Crystal, Theory, Remark, 0 K thermochemical threshold energy [eV]
gas-phase DEA reaction XeF4 + e⁻ → XeF3 + F⁻, ωB97M-V//ωB97X-D3(BJ), "not checked against measurements; unsure, as CCSD(T) disagrees", -1.19